Calculated properties

GdPd2Si2 (space group I4/mmm), ε_[001] = -3%, uniaxial; CHGNet 0.3.0 (machine-learned potential); energy relative to the unstrained cell 2.316 meV/atom; uniaxial stress, positive in tension -1.504 GPa
Hf5TaVC3 (space group P3m1), under 3 GPa pressure; vdW-DF2; volume 17 Å³/atom
Au2ZnO4 (space group I41/a); HSE06@PBE; computed smallest direct gap 2.605 eV
Ru3Ga (space group Pm-3m), on the lattice of Fe3Ga; AM05+SOC; density of states within about 0.2 eV of the Fermi level 1.203 states/eV per atom
CuInSn2O6 (space group R3), ε_[11-20] = -2%, uniaxial; vdW-DF-cx; energy relative to the unstrained cell 2.618 meV/atom; uniaxial stress, positive in tension -3.318 GPa
GaLuO3 (space group R3m); HSE; computed smallest direct gap 2.961 eV
ZrZn2Ga (space group P63/mmc); GGA-PBEsol; energy of formation -0.2 eV/atom
CrCo2 (space group Cmcm), (001)-plane biaxial strain: +2%; GGA-PBEsol; density of states within about 0.2 eV of the Fermi level 1.139 states/eV per atom; energy relative to the unstrained cell 14.59 meV/atom; mean in-plane stress, positive in tension 10.88 GPa
CaY2Pt3 (space group P4/mmm); PET-OMat-S (machine-learned potential); elastic constant C44 30.03 GPa; Poisson's ratio (Hill average) 0.333; longitudinal speed of sound in a polycrystal 3.507 km/s; transverse speed of sound in a polycrystal 1.757 km/s; elastic Debye temperature 210.7 K
Hf2NbVO8F2 (space group Cm), at 4 GPa; HSE06+BSE; binding energy of the lowest direct exciton 1.651 eV; refractive index at 589 nm with excitons 2.073
Ti3MoN4 (space group R-3m), +3% biaxial strain in the (0001) plane; LDA; density of states within about 0.2 eV of the Fermi level 0.512 states/eV per atom
MgSnN2 (space group Cm); vdW-DF-cx; mean electron mass 0.12 m_e
BaPb3O4 (space group P-62c); MACE-MPA-0 (machine-learned potential); shear modulus (Hill average) 12.68 GPa; Young's modulus (Hill average) 32.02 GPa; elastic constant C11 29.77 GPa; elastic constant C12 15.73 GPa; elastic constant C13 10.65 GPa; elastic constant C33 82.76 GPa
TiNb3Co7Cu (space group R3m); r²SCAN; energy of formation 0.0 eV/atom
CuCo2Al3 (space group I4/mmm); revTPSS; computed band gap 0.0 eV
KCoAu3C6N6 (space group P312); r²SCAN; mean distance to the nearest neighbour 1.461 Å